{"compound": "Ga2HfTe4", "space_group": "P3m1", "method": "DFT-HSE06", "computed band gap [eV]": 0.36}